crystal & symmetry & functional & shear modulus [GPa] & Young's modulus [GPa] \\
\hline
CrGe2 & I4/mcm & DFT-PBEsol & 113 & 273 \\
Ti2Nb4N3Cl5F & Pc & r2SCAN+D4 & 18 & 49 \\
Au$_4$NiPd$_4$Ta & Cmmm & DFT-PBEsol & 54 & 148 \\
BeCa$_2$N$_2$ & Ibam & DFT (r2SCAN) & 55 & 141 \\